Crystal, Space group, System, Method, Remark, ω_max(Γ) [cm-1]
Al2La6O, No. 225, under uniaxial strain of +0.75% in the [110] direction, HISS, without LO-TO splitting, 308